DFT results

* hexagonal perovskite Ba5Nb4O15, Li_Nb (3-fold site), 1 of 4 replaced: r2SCAN meta-GGA (remark: doubtful: a label or description may not fit the structure that was computed) doped-site bond distance d_avg, averaged over the 3 nearest neighbours 1.900 Å
* BaGe3Se4 (space group #6), As_Se (site 4 of 4), 1 of 16 replaced: DFT (PBEsol) (remark: doubtful: the cells may differ in a second way, such as a distortion that only some of them made, so their differences needn't come from the stated change) doped-site bond distance d_avg, averaged over the 3 nearest neighbours 2.635 Å, volume change per atom -1.408 %
* tin niobium vanadium sulfide SnNbVS6 (space group #156), P_S (site 5 of 6), dopant: P, 4.17%: r2SCAN+D3(BJ) doped-site bond distance d_avg, averaged over the 3 nearest neighbours 2.466 Å
* rhombohedral As2Te3, Al_Te (3-fold site), 1 of 21 replaced: r2SCAN+rVV10 doped-site bond distance d_avg, averaged over the 3 nearest neighbours 2.676 Å, volume change per atom -1.650 %